Calculated properties

Formula, Space group, Functional, Remark, Mean free path of conduction electrons at 300 K with the r2SCAN meta-GGA [nm]
Ca2Tb3Te6, "C2/m, no. 12", "phonons alone in r2SCAN, at 300 K", -, 10.9
LaRuSi3, "I4mm, no. 107", "phonons alone in r2SCAN, at 300 K", -, 6.9
Sc4Se3S2, "C2/m, no. 12", "phonons alone in r2SCAN, at 300 K", -, 4.6
Hf3ZrN2, C2/m, "phonons alone in r2SCAN, at 300 K", -, 2.8
Tb3Ni6Ga2, Im-3m, "phonons alone in r2SCAN, at 300 K", -, 2.5
Sc4GaS3, C2/m, "phonons alone in r2SCAN, at 300 K", -, 6.4
NaBa3O2, "P2_1/m, no. 11", "phonons alone in r2SCAN, at 300 K", relaxed again into space group Cmcm, 6.1
Ni3RuSi4, "Pm, no. 6", "phonons alone in r2SCAN, at 300 K", -, 9.1
Ca3Pd7Si4, "C2/m, no. 12", "phonons alone in r2SCAN, at 300 K", -, 5.2
Sr2InGe, "P2_1/m, no. 11", "phonons alone in r2SCAN, at 300 K", -, 4.9
NiRh2Zn3, "P-3m1, no. 164", "phonons alone in r2SCAN, at 300 K", -, 23.5
Hf2InC MAX phase, P63/mmc, "phonons alone in r2SCAN, at 300 K", -, 16.2